Calculated properties

DFT (LDA) gives KLiO (P4/nmm, #129) a directionally averaged hole effective mass (harmonic mean) of 1.874 m₀.